Computed values

Task: estimate the r2SCAN+rVV10//rev-vdW-DF2 result for the reaction MoH2Cp2(g) + 20 N2O(g) → Mo(s) + 10 CO2(g) + 6 H2(g) + 20 N2(g) (remark: this method missed its lab check, putting depositions too far uphill).
Answer: ΔE_el for the reaction -47.87 eV, Gibbs reaction energy at 200 °C, all gases at 1 bar each -59.70 eV, Gibbs reaction energy at 300 °C, all gases at 1 bar each -61.80 eV and Gibbs reaction energy at 400 °C, all gases at 1 bar each -63.95 eV

Q: What does PBE0-D3(BJ)//ωB97X-D3(BJ) give for gaseous LuCl (name: lutetium monochloride) (remark: not checked against measurements; includes a large, rough spin-orbit shift; more diffuse functions might bind the anion more)?
A: The adiabatic electron affinity (AEA) is 0.44 eV and the anion VDE is 0.46 eV.

Q: What does r2SCAN-D4//ωB97X-D3(BJ) give for the gas-phase dissociative ionization e⁻ + SiF(NHMe) → Si(NHMe) + F⁺ + 2 e⁻ (remark: not checked against measurements)?
A: The reaction threshold energy from thermochemistry at 0 K is 23.72 eV.

Task: estimate the RPBE result for Co at the Σ13 (320)[001] symmetric tilt grain boundary in fcc Cu (one solute atom per 0.69 nm²) (remark: the same calculation in r2SCAN missed its lab check).
Answer: lowest segregation energy, referenced to a substitutional site in bulk Cu (negative values favour segregation) 0.12 eV